DFT results

Within r²SCAN, C on Al's site in α-Al2O3 in R-3c (charge -1) is found to have a 4th shortest C–O interatomic distance of 2.22 Å, a C–O stretching force constant for the 4th nearest O atom of 0.9 eV/Å², a 5th shortest C–O interatomic distance of 2.33 Å, a C–O stretching force constant for the 5th nearest O atom of 1.0 eV/Å², a 6th shortest C–O interatomic distance of 2.62 Å and a C–O stretching force constant for the 6th nearest O atom of 1.2 eV/Å².
The yttrium vacancy (V$_{\mathrm{Y}}$) in cubic Y$_{2}$O$_{3}$ (Y site in a shell of 6 O, mean radius 2.28 Å, charge states -1 and -2 with net moments of 0 μB and 1 μB respectively, the -2 state being metastable) was studied in r²SCAN (remark: one charge is never the lowest (negative U); one vibration describes it poorly; such values missed their lab check), where its effective phonon energy ħΩ in charge state -1, along the -1/-2 configuration coordinate equals 104 meV and its effective phonon energy ħΩ in charge state -2, along the -1/-2 configuration coordinate equals 37 meV.
Within r2SCAN ΔSCF on r2SCAN+rVV10 geometries, an O atom (bonded to O) of intact adsorbed O3 on fluorinated monoclinic HfO$_{2}$($\bar{1}$11) surface (18.3 F/nm²) (adsorbed at an areal density of 0.76/nm²) (remark: its lab check passed, but had no case like this; the surface is metastable, as it has a lower form; less sure, as electrons probably drifted into a level that the hole pulls down) is found to have an E$_{B}$(O 1s) (adsorbate-free surface E$_{vac}$ = 0, calibrated to one experimental line) of 540.33 eV, an O 1s binding energy shift relative to the substrate peak of 2.50 eV and a final-state component of the O 1s CLS (referenced to the substrate line) of -0.36 eV.
An O atom (of a hydroxyl; neighbours Ga at 2.05 Å (which has 6 O), Ga at 2.12 Å (5 O), Ga at 2.19 Å (5 O); H at 0.979 Å; 0.98 Å from the defect) at interstitial H (charge +1; as a hydroxyl; nearest metals Ga at 2.5 Å, Ga at 2.5 Å, Ga at 2.6 Å, Ga at 2.8 Å and Ga at 2.8 Å) in amorphous Ga2O3 was studied in r2SCAN with half a core hole (remark: such values missed their lab check; a learned potential made the glass), where its O K-edge NEXAFS onset shift referenced to the same atom without the defect equals 1.34 eV and its O K-edge absorption centroid shift relative to the same atom without the defect equals 0.76 eV.
A Ga atom (bonded to 4 O at 1.85 to 1.89 Å) (the 2nd highest in coupling of 3 such) in non-crystalline In-Ga oxide of metal composition In:Ga = 1:5 (undefected host, quenched structure no. 7) was studied in LAK on r2SCAN geometries (remark: such values missed their lab check; a learned potential made the glass), where its quadrupole interaction constant C_Q of the ⁷¹Ga nucleus equals 17.0 MHz.
A free-standing 1.28 nm thick (100) film of NiSi in Pnma (20 atomic layers, both faces Si-terminated and cut 0.87 Å above the next Ni layer, with 5.4 N atoms/nm² adsorbed in an ordered layer on the top face) was studied in r²SCAN (remark: this method missed its lab check on elements' work functions; partly reconstructed from the ideal cut; magnetic here, unlike the bulk, perhaps spuriously), where its mean work function φ (upper and lower surfaces) equals 5.10 eV.
Erbium at the zinc position (Er$_{\mathrm{Zn}}$) in ZnO (q = +1) was studied in r2SCAN + T-matrix (remark: not checked against measurements; the defect's scattering is probably a little low; a charged defect's resonance can depend on the cell's size), where its lowest frequency of resonant phonon scattering, identified from phase shifts, sharp or broad equals 1.3 THz.
the reaction Al(C2H5)3* → Al(C2H5)2* + C2H5* on Al-terminated θ-CuAl2(001) precovered with 2.2 Me-amd per nm² (1.83 nm² cell, Me-amd: N,N'-dimethylacetamidinate) was studied in RPBE//rev-vdW-DF2 (remark: the layer has a lower arrangement that the search missed; the barrier may be too high, as the path starts above the reactants' lowest state; the saddle has no imaginary mode on a rigid slab; the layer rearranges into a higher form than its reference, and a lower one may exist; the clean surface's cell may differ in width), where its transition-state energy relative to that on the clean surface, both referenced to the gas phase equals 2.09 eV.